Formula, Symmetry, Case, Theory, Result
trigonal SrMgZn2Si2(11-20) surface, P-3m1, film thickness 8.4 Å, HSE06, ionization energy 3.47 eV
trigonal Pd2SnSe3(0001) surface, P-3m1, film thickness 10.0 Å, HSE06, work function 4.71 eV